crystal  symmetry  theory  remark  result
CsMgAsO4  R-3  hybrid DFT (HSE06)  -  calculated direct band gap 5.71 eV; calculated band gap including spin-orbit coupling 5.62 eV
PdPtSbO6  C2/c  hybrid DFT (HSE06)  -  calculated direct band gap 1.31 eV
triclinic C$_{22}$H$_4$F$_{10}$N$_4$O$_2$  P$\bar{1}$  hybrid DFT (HSE06)  -  calculated direct band gap 3.35 eV; calculated band gap including spin-orbit coupling 3.08 eV
Rb3NaV2Br9  C2/m  hybrid DFT (HSE06)  -  calculated direct band gap 0.84 eV
M'-ErTaO$_4$  -  hybrid DFT (HSE06)  4f levels left out  calculated direct band gap 6.13 eV; calculated band gap including spin-orbit coupling 5.65 eV; calculated SOC-corrected minimum direct gap 6.05 eV
tetragonal Na$_2$CuAsS$_4$  I$\bar{4}$  hybrid DFT (HSE06)  -  calculated direct band gap 2.39 eV; calculated band gap including spin-orbit coupling 2.39 eV
triclinic MnVWO$_6$  P$\bar{1}$  hybrid DFT (HSE06)  -  calculated direct band gap 2.72 eV; calculated band gap including spin-orbit coupling 2.64 eV
monoclinic UO(P$_2$O$_7$)  C2/m  hybrid DFT (HSE06)  -  calculated direct band gap 3.04 eV; calculated band gap including spin-orbit coupling 2.87 eV; calculated SOC-corrected minimum direct gap 2.89 eV
BaCr2(P2O7)2  P-1  hybrid DFT (HSE06)  -  calculated direct band gap 5.16 eV
orthorhombic K$_4$Mg$_2$SnGe  Amm2  hybrid DFT (HSE06)  -  calculated direct band gap 0.66 eV; calculated band gap including spin-orbit coupling 0.33 eV; calculated SOC-corrected minimum direct gap 0.63 eV
monoclinic SbBrO$_2$F$_6$  P2/c  hybrid DFT (HSE06)  -  calculated direct band gap 3.78 eV; calculated band gap including spin-orbit coupling 3.75 eV; calculated SOC-corrected minimum direct gap 3.78 eV
monoclinic KTl$_2$BrF$_2$  P2$_1$/m  hybrid DFT (HSE06)  -  calculated direct band gap 3.80 eV; calculated band gap including spin-orbit coupling 3.33 eV; calculated SOC-corrected minimum direct gap 3.55 eV
monoclinic KZnPdCl$_6$  C2  hybrid DFT (HSE06)  -  calculated direct band gap 1.95 eV
monoclinic KDyP$_4$O$_{12}$  C2/c  hybrid DFT (HSE06)  4f levels left out  calculated direct band gap 7.47 eV
LiTcO4  P-1  DFT (r2SCAN)  -  calculated direct band gap 3.77 eV
trigonal KLaCdCl$_6$  P$\bar{3}$1c  r2SCAN+rVV10  -  calculated direct band gap 4.95 eV
rhombohedral Y$_2$MnSnO$_6$  R3  hybrid DFT (HSE06)  -  calculated direct band gap 3.34 eV; calculated band gap including spin-orbit coupling 3.34 eV
CaSb2H2F14  P21/c  hybrid DFT (HSE06)  -  calculated direct band gap 7.54 eV; calculated band gap including spin-orbit coupling 7.53 eV; calculated SOC-corrected minimum direct gap 7.54 eV
monoclinic AlTi$_2$Te$_4$  C2/m  hybrid DFT (HSE06)  -  calculated direct band gap 0.81 eV
triclinic C$_5$H$_{12}$Cl$_2$N$_4$OZn  P$\bar{1}$  hybrid DFT (HSE06)  -  calculated direct band gap 5.86 eV; calculated band gap including spin-orbit coupling 5.77 eV
NaMgAlH6  P42nm  DFT (r2SCAN)  -  calculated direct band gap 3.56 eV
trigonal Ba$_2$CaSe$_3$  P$\bar{3}$m1  r2SCAN+rVV10  -  calculated direct band gap 2.64 eV
trigonal Sc$_2$Te$_3$  P$\bar{3}$1c  hybrid DFT (HSE06)  -  calculated direct band gap 1.04 eV; calculated band gap including spin-orbit coupling 0.54 eV; calculated SOC-corrected minimum direct gap 0.70 eV
orthorhombic CoUS$_3$  Pnma  hybrid DFT (HSE06)  -  calculated direct band gap 0.67 eV
Ca2LuTaO6  P21/c  hybrid DFT (HSE06)  -  calculated direct band gap 5.68 eV; calculated band gap including spin-orbit coupling 5.59 eV; calculated SOC-corrected minimum direct gap 5.59 eV
LiBaCeS3  Cmcm  hybrid DFT (HSE06)  -  calculated direct band gap 2.52 eV
rhombohedral Na$_2$CaVCl$_6$  R3  hybrid DFT (HSE06)  -  calculated direct band gap 4.41 eV
C3H7NO7Zn  P212121  hybrid DFT (HSE06)  -  calculated direct band gap 6.37 eV; calculated band gap including spin-orbit coupling 6.31 eV
trigonal HgCdSe$_2$  P3m1  hybrid DFT (HSE06)  -  calculated direct band gap 0.58 eV; calculated band gap including spin-orbit coupling 0.46 eV; calculated SOC-corrected minimum direct gap 0.46 eV
monoclinic Rb$_2$NbI$_6$  C2/m  r2SCAN+rVV10  -  calculated direct band gap 0.37 eV; calculated band gap including spin-orbit coupling 0.36 eV
trigonal Rb$_2$NbF$_6$  P$\bar{3}$m1  hybrid DFT (HSE06)  -  calculated direct band gap 2.44 eV
monoclinic MnPaNpO$_6$  C2/c  r2SCAN+U  -  calculated direct band gap 1.04 eV; calculated band gap including spin-orbit coupling 1.02 eV